{"compound": "dissociative electron attachment to gas-phase HNiPr₂ yielding H⁻ and NiPr₂", "system": "parent molecule: diisopropylamine", "method": "B2GP-PLYP-D3(BJ)//ωB97X-D3(BJ)", "remark": "not checked against measurements", "thermochemical threshold at 0 K [eV]": 3.39}
{"compound": "the reaction Rh(EtCp)* + O* → Rh(cyclo[C(CHCH3)CHCHCHCH])* + OH* on Rh(111)", "method": "optB88-vdW//rev-vdW-DF2", "remark": "this method puts whole depositions too far uphill", "ΔE of reaction with adsorbates at infinite separation [eV]": 0.18}
{"compound": "wurtzite GaN", "system": "complex formed by a B substitutional on Ga and an O substitutional on N (BGa–ON), charge +1, atom: O with 3 Ga at 1.92 to 1.93 Å, part of the defect", "method": "r2SCAN meta-GGA", "ground-state q_Bader(O) [e]": -1.30}
{"compound": "gas-phase dissociative electron attachment e⁻ + MnCp → Mn + Cp⁻", "method": "CCSD(T)//ωB97X-D3(BJ)", "remark": "not checked against measurements", "thermochemical threshold at 0 K [eV]": 0.72}
{"compound": "Co_3 on Si(111):CH₃, one CH₃ per outermost Si atom", "system": "adsorbed without reacting with the surface", "method": "rev-vdW-DF2", "remark": "the same calculation in r2SCAN+rVV10 missed its lab check; may include a change of the surface itself; an atom lies within the surface; the flat form isn't level", "energy of the heaped or upright form less the flat-lying form [eV]": 2.35}
{"compound": "Ti vacancy in a stack of monoclinic ZrO2(010) between TiN(001) electrodes with 5.5 more O per nm²", "system": "in the interfacial atomic layer of the electrode at interface 1, 5 N and 1 O nearest neighbours, areal density 9.2×10¹³ cm⁻²", "method": "HSE06 hybrid DFT", "remark": "one site in one model; a hybrid's energy for a metal is a doubtful reference; not checked against measurements", "formation energy at the electrode's Fermi level (against hcp Ti) [eV]": 4.29}
{"compound": "InGaZnO₄ (space group R3m) with 4% Hf substitution on the Ga sublattice (4.9×10²⁰ cm⁻³)", "system": "crystalline, Ga and Zn in distinct layers, ordered neutral dopants, lattice constants fixed at pristine r2SCAN values, SOC neglected", "method": "TASK on r2SCAN geometries", "remark": "the same calculation in HSE06 missed its lab check", "EF − EV [eV]": 3.390, "upward shift of the absorption onset energy [eV]": 0.728, "m*_opt (electrons) [m0]": 0.373, "bare plasma energy [eV]": 1.35}
{"compound": "reaction 3 MoO2Br2(g) + 10 SiCl4(g) + 20 H2(g) → Mo3Si(s) + 3 SiBr2(g) + 6 SiO(g) + 40 HCl(g)", "method": "RPBE//rev-vdW-DF2", "remark": "this method missed its lab check, putting depositions too far uphill", "reaction energy without zero-point or thermal corrections [eV]": 36.62, "free energy change of the reaction at 200 °C, 1 bar of each gas [eV]": 23.58, "free energy change of the reaction at 300 °C, 1 bar of each gas [eV]": 20.91, "free energy change of the reaction at 400 °C, 1 bar of each gas [eV]": 18.28}
{"compound": "reaction MoH2Cp2* → MoHCp2* + H* on Mo(110) precovered with 11.4 H per nm²", "system": "periodic surface cell of 1.75 square nanometres", "method": "RPBE//rev-vdW-DF2", "remark": "an adsorbed state may be short-lived", "Ea from the adsorbed reactant [eV]": 0.40}
{"compound": "hydroxylated monoclinic HfO2(-111), with 2.3 terminal OH and 2.3 bridging OH per nm²", "system": "band of the bend of OH bonded to two Hf (mixed with the Hf-O stretch of OH bonded to two Hf; the 3rd highest in wavenumber of 3 such; one mode per cell) at the reacting site before the step O-HfCl3* + H2O → O-HfCl2(OH)* + HCl (earlier: HfCl4 binds at O-H and loses Cl as HCl), 1.3 nm² cell", "method": "r2SCAN+rVV10", "remark": "such values missed their lab check in r2SCAN+rVV10", "harmonic wavenumber [1/cm]": 490, "harmonic wavenumber after deuteration (H → D) [1/cm]": 384}
{"compound": "a-Si₃N₄ with 4.3 NH₂/nm² and 4.3 NH/nm²", "system": "MoCl5 adsorbed on a full inhibitor layer of dichlorodimethylsilane (bound by SiMe2Cl2 + H* → SiC2H6Cl* + HCl; 2.6 per nm²), less one molecule per cell,, surface cell area 1.16 nm², p = 10 Pa", "method": "transition-state theory on r2SCAN+rVV10", "remark": "not checked against measurements; one patch of a glass that a learned potential made; the slab has a lower form; with estimated vibrations", "log10 θeq of the intact molecule at 400 °C, neglecting reactions": -6.1}
{"compound": "bare Si(100) in the p(2×2) buckled-dimer reconstruction relative to OH-terminated amorphous Al₂O₃ (7.2 groups/nm²)", "system": "initial uptake of SiHCl3 with no inhibitor, precursor pressure at the surface 10 Pa", "method": "transition-state theory on rev-vdW-DF2//r2SCAN+rVV10 (no better than guessing on published processes)", "remark": "this method missed its lab check on sticking probabilities; first steps on ideal surfaces, not a film's selectivity; one patch of a glass that a learned potential made; the slab has a lower form; this approach missed its lab check on selectivity", "number of orders of magnitude by which the uptake rate on bare Si exceeds that on Al₂O₃ at 400 °C": -2.4, "number of orders of magnitude by which the uptake rate on bare Si exceeds that on Al₂O₃ at 500 °C": -2.1, "number of orders of magnitude by which the uptake rate on bare Si exceeds that on Al₂O₃ at 600 °C": -2.4}
{"compound": "Hf_ad on Al/Hf-terminated HfAl(001) (CrB prototype)", "system": "bulk-truncated surface", "method": "r2SCAN meta-GGA", "remark": "this method missed its lab check on pure metals' adatoms; its lowest form is Hf on Al's site plus Al adatom; a lower path may exist; uses lower magnetic states in which it wasn't relaxed; this ideal face wouldn't be stable in equilibrium", "hopping barrier across [100] [eV]": 2.44, "migration energy barrier Em across [100] with respect to the path's lowest metastable configuration [eV]": 1.89, "TS energy across [100] relative to the unreconstructed defect [eV]": 1.16}
{"compound": "clean GaP(110)", "system": "reaction Mg(C5H5)2(g) → MgC5H5* + C5H5* (dissociative adsorption; MgC5H5 goes to the Ga atom and C5H5 to the P atom) at two top atoms that surface each other across a trough (bare Ga and bare P), 1.25 nm² cell", "method": "r2SCAN+rVV10", "remark": "the saddle covers only part of the step", "zero-point correction to Ea from the adsorbed state [eV]": -0.01, "ΔZPE of the transition state relative to the separated reactants [eV]": -0.01}
{"compound": "bare Al(111)", "system": "surface Al atom (bonded to 6 Al, and to C of the adsorbate; 0.7 Å above the adsorbate-free surface's top heavy atom) beside reacted GaMe3 (split into C2H6Ga (on Al) and CH3 (on Al)), coverage 0.91 per nm²", "method": "RPBE ΔSCF on r2SCAN+rVV10 geometries", "remark": "its lab check passed, but had no case like this; other products may be lower", "EB(Al 2p3/2) (EF = 0, calibrated to one experimental line) [eV]": 72.59, "Al 2p3/2 BE shift from the substrate signal [eV]": -0.06}
{"compound": "amorphous WO₃ with 4.1 OH/nm² (model of the native oxide on W)", "system": "reaction O-H* + Ru(dmbd)(CO)3 → O-Ru(CO)3(dmbd·H)* (Ru(dmbd)(CO)3 = tricarbonyl(2,3-dimethylbutadiene)ruthenium), surface cell area 1.46 nm², p = 10 Pa", "method": "transition-state theory on optB88-vdW//r2SCAN+rVV10", "remark": "r2SCAN+rVV10 missed its lab check on sticking probabilities; a lower path may exist; one patch of a glass that a learned potential made", "Arrhenius Ea of the reaction from the adsorbed state at 250 °C [eV]": 0.75, "log10(k/s⁻¹) from the adsorbed state at 250 °C": 5.6, "log10(k_rev/s⁻¹) at 250 °C": 6.5, "log10 of forward reaction events per site per second at 250 °C, disregarding the reverse reaction": 0.0}
{"compound": "atomic O adsorbed on Al/Co-terminated CoAl(110)", "method": "RPBE//rev-vdW-DF2", "remark": "the same calculation in rev-vdW-DF2 missed its lab check", "ΔE_form (ref. H₂O(g) and H₂(g)) [eV]": -0.31}
{"compound": "Si dangling bond back-bonded to three N atoms near the interface of Si₃N₄ on the polar faces of Al₀.₂₅Ga₀.₇₅N", "system": "1.0 Å into the amorphous Si3N4 from interface 2, the N face, (000-1), of Al0.25Ga0.75N against Si3N4, total charge 0, reaction: Si-H → bare Si + H on a nearby anion", "method": "RPBE", "remark": "one path at one site in one model; a route with other bond changes is lower; not checked against measurements", "Ea (forward) [eV]": 2.68, "energy of the transition state relative to the final state [eV]": 1.35}
{"compound": "low-density amorphous structure of InGaZnO₄ at 4.75 grams per cubic centimetre", "system": "O atom (bonded to 2 In and 1 Ga; 2.79 Å from the defect) at an O vacancy (charge 0; the missing O was bonded to 3 In and 1 Ga; nearest metals In at 2.0 Å, Ga at 2.0 Å, In at 2.2 Å, In at 2.5 Å and Zn at 3.5 Å)", "method": "r2SCAN meta-GGA", "remark": "not checked against measurements; a learned potential made the glass; with the core hole its sign may differ", "initial-state O 1s core-level shift (CLS) from the mean O binding energy in the defect-free film [eV]": 0.04, "O 1s binding energy shift without final-state effects, relative to the same atom in the absence of the defect [eV]": 0.20}
{"compound": "gas-phase dissociation MnMe(CO)3 → Mn(CO)3 + CH3", "method": "r2SCAN-D4//ωB97X-D3(BJ)", "remark": "not checked against measurements; the double hybrid and the other functionals disagree; a ground state's spin is unsure", "D_0 [eV]": 2.14}
{"compound": "amorphous SiO₂ with 4.1 OH/nm²", "system": "(1,3-cyclohexadiene)(p-cymene)ruthenium adsorbed, surface cell area 1.45 nm², p = 10 Pa", "method": "transition-state theory on optB88-vdW//r2SCAN+rVV10", "remark": "not checked against measurements; one patch of a glass that a learned potential made; the slab has a lower form", "log10 θeq of the intact molecule at 250 °C, neglecting reactions": -1.2}
{"compound": "glassy Ta₂O₅", "system": "reaction Ta-O + H2 → Ta-H + H-O of one molecule with one Ta-O bond, for one representative 2.02 Å Ta–O bond, attacked Ta coordinated by 6 O, leaving O by 2 Ta, Ta–O–Ta angle 167°", "method": "r2SCAN+rVV10", "remark": "this method missed its lab check on reaction energies; a learned potential made the glass; other bonds change too; the search is unsure in glasses with a metal; reducing the cations instead may be far more favourable; the attacked bond doesn't fully break", "G(products) − G(reactants) at 25 °C with each gas at 1 bar [eV]": 1.77, "G(products) − G(reactants) at 400 °C with each gas at 1 bar [eV]": 2.27, "G(products) − G(reactants) at 900 °C with each gas at 1 bar [eV]": 2.94}
{"compound": "Cu", "space_group": "Fm-3m", "system": "W_Cu-B_i pair, supercell of 108 sites, pair distance 4.12 Å, 1 shared host neighbour, B with 6 neighbouring Cu", "method": "r2SCAN meta-GGA", "remark": "not checked against measurements; the lone B has another site of nearly the same energy", "Eb (positive if bound) [eV]": 0.011}
{"compound": "the gas-phase dissociative ionization e⁻ + SiH2(vinyl) → SiH(vinyl) + H⁺ + 2 e⁻", "method": "ωB97M-V//ωB97X-D3(BJ)", "remark": "not checked against measurements", "thermochemical threshold at 0 K [eV]": 16.15}